Calculated properties

r²SCAN+U predicts that cubic lanthanum titanium trioxide (#221) has a mean La Bader volume of 18.5 Å³, a mean Ti Bader volume of 7.0 Å³ and a mean O Bader volume of 12.0 Å³.
r2SCAN meta-GGA gives NbRuSi (#46) a mean Nb Bader volume of 13.3 Å³, a mean Ru Bader volume of 16.8 Å³ and a mean Si Bader volume of 13.7 Å³.
r²SCAN+U predicts that quadruple perovskite LaMn₃Cr₄O₁₂ has a mean La Bader volume of 15.9 Å³, a mean Mn Bader volume of 8.8 Å³, a mean Cr Bader volume of 7.4 Å³ and a mean O Bader volume of 10.9 Å³.
r2SCAN meta-GGA predicts that Hf₃MnFe₂ (#123) has a mean Hf Bader volume of 14.7 Å³, a mean Mn Bader volume of 17.8 Å³ and a mean Fe Bader volume of 17.2 Å³.
r2SCAN meta-GGA predicts that DyCoGe (#62) has a mean Dy Bader volume of 16.3 Å³, a mean Co Bader volume of 15.6 Å³ and a mean Ge Bader volume of 21.0 Å³.
r²SCAN+U gives Ra2YMoO6 (Immm) a mean Ra Bader volume of 25.2 Å³, a mean Y Bader volume of 12.0 Å³, a mean Mo Bader volume of 9.2 Å³ and a mean O Bader volume of 13.6 Å³.
r²SCAN+rVV10 gives Cs₂EuNb₆Br₁₈ (#148) a mean Cs Bader volume of 36.5 Å³, a mean Eu Bader volume of 20.6 Å³, a mean Nb Bader volume of 14.8 Å³ and a mean Br Bader volume of 32.9 Å³.
r2SCAN meta-GGA gives TbCuSi (#194) a mean Tb Bader volume of 16.9 Å³, a mean Cu Bader volume of 16.7 Å³ and a mean Si Bader volume of 22.4 Å³.
r2SCAN meta-GGA predicts that Ca₂Au₃Al₄Ge₂ (#65) has a mean Ca Bader volume of 14.4 Å³, a mean Au Bader volume of 35.9 Å³, a mean Al Bader volume of 8.2 Å³ and a mean Ge Bader volume of 26.1 Å³.
r2SCAN meta-GGA gives pyrochlore La2Hf2O7 (Fd-3m) a mean La Bader volume of 18.2 Å³, a mean Hf Bader volume of 10.1 Å³ and a mean O Bader volume of 14.3 Å³.
r2SCAN meta-GGA predicts that Hf₂ZrSe (#63) has a mean Hf Bader volume of 20.3 Å³, a mean Zr Bader volume of 18.0 Å³ and a mean Se Bader volume of 22.5 Å³.
r2SCAN meta-GGA gives La2Zn12Al5 (R-3m) a mean La Bader volume of 22.4 Å³, a mean Zn Bader volume of 17.2 Å³ and a mean Al Bader volume of 13.7 Å³.
r2SCAN meta-GGA predicts that Ag2Sc2HfS6 (P-31m) has a mean Ag Bader volume of 18.6 Å³, a mean Sc Bader volume of 9.8 Å³, a mean Hf Bader volume of 12.3 Å³ and a mean S Bader volume of 26.1 Å³.
r2SCAN meta-GGA gives CuPtAsSe₂ (#36) a mean Cu Bader volume of 14.2 Å³, a mean Pt Bader volume of 19.2 Å³, a mean As Bader volume of 17.4 Å³ and a mean Se Bader volume of 23.3 Å³.
r2SCAN meta-GGA gives ScCoCuSi₂ (#119) a mean Sc Bader volume of 11.1 Å³, a mean Co Bader volume of 13.7 Å³, a mean Cu Bader volume of 13.3 Å³ and a mean Si Bader volume of 16.2 Å³.
r2SCAN meta-GGA predicts that cesium 5-azidotetrazolate (CsCN₇) (#19) has a mean Cs Bader volume of 37.5 Å³, a mean C Bader volume of 5.6 Å³ and a mean N Bader volume of 14.6 Å³.
r2SCAN meta-GGA predicts that AcGeBO₅ (#152) has a mean Ac Bader volume of 21.2 Å³, a mean Ge Bader volume of 8.0 Å³, a mean B Bader volume of 1.2 Å³ and a mean O Bader volume of 14.5 Å³.
r²SCAN+rVV10 predicts that AuGa₄Se₇ (#31) has a mean Au Bader volume of 32.1 Å³, a mean Ga Bader volume of 14.7 Å³ and a mean Se Bader volume of 32.0 Å³.
r2SCAN meta-GGA gives Ni₂Rh₅Pt₂ (#12) a mean Ni Bader volume of 10.3 Å³, a mean Rh Bader volume of 13.9 Å³ and a mean Pt Bader volume of 16.2 Å³.
r2SCAN meta-GGA predicts that Ir₉In₅B₄ (#189) has a mean Ir Bader volume of 18.2 Å³, a mean In Bader volume of 18.3 Å³ and a mean B Bader volume of 6.1 Å³.
r²SCAN+U gives KPu2F8 (C2/m) a mean K Bader volume of 19.3 Å³, a mean Pu Bader volume of 16.0 Å³ and a mean F Bader volume of 14.4 Å³.
r2SCAN meta-GGA predicts that SrMgP3O2N5 (P21/c) has a mean Sr Bader volume of 17.7 Å³, a mean Mg Bader volume of 4.9 Å³, a mean P Bader volume of 3.2 Å³, a mean O Bader volume of 15.1 Å³ and a mean N Bader volume of 15.7 Å³.
r2SCAN meta-GGA gives Nb₄C₃P (#194) a mean Nb Bader volume of 11.5 Å³, a mean C Bader volume of 11.8 Å³ and a mean P Bader volume of 18.0 Å³.
r²SCAN+rVV10 gives Y₄IrTe₂Se (#10) a mean Y Bader volume of 16.2 Å³, a mean Ir Bader volume of 36.2 Å³, a mean Te Bader volume of 40.6 Å³ and a mean Se Bader volume of 32.6 Å³.
r2SCAN meta-GGA gives Hf₂FeCoPt₂Al₂ (#115) a mean Hf Bader volume of 12.4 Å³, a mean Fe Bader volume of 15.2 Å³, a mean Co Bader volume of 15.3 Å³, a mean Pt Bader volume of 25.9 Å³ and a mean Al Bader volume of 7.7 Å³.
r2SCAN meta-GGA predicts that Na6Mg2(CO3)4(SO4) (Fd-3) has a mean Na Bader volume of 8.7 Å³, a mean Mg Bader volume of 4.7 Å³, a mean C Bader volume of 3.3 Å³, a mean S Bader volume of 3.6 Å³ and a mean O Bader volume of 15.8 Å³.
r2SCAN meta-GGA predicts that YbIn2 (P63/mmc) has a mean Yb Bader volume of 19.0 Å³ and a mean In Bader volume of 29.8 Å³.
r²SCAN+rVV10 predicts that Ca₄Bi₂Sb (#122) has a mean Ca Bader volume of 15.6 Å³, a mean Bi Bader volume of 51.8 Å³ and a mean Sb Bader volume of 50.8 Å³.
r²SCAN+rVV10 predicts that Sn₃TeSe₂ (#71) has a mean Sn Bader volume of 24.4 Å³, a mean Te Bader volume of 36.1 Å³ and a mean Se Bader volume of 30.7 Å³.
r2SCAN meta-GGA predicts that KAg₅S₃ (#190) has a mean K Bader volume of 20.6 Å³, a mean Ag Bader volume of 20.9 Å³ and a mean S Bader volume of 26.3 Å³.
r²SCAN+rVV10 gives Rb₂SnSb (#57) a mean Rb Bader volume of 30.5 Å³, a mean Sn Bader volume of 41.2 Å³ and a mean Sb Bader volume of 51.4 Å³.
r²SCAN+rVV10 gives KCdRuCl₆ (#149) a mean K Bader volume of 21.4 Å³, a mean Cd Bader volume of 16.1 Å³, a mean Ru Bader volume of 13.4 Å³ and a mean Cl Bader volume of 30.9 Å³.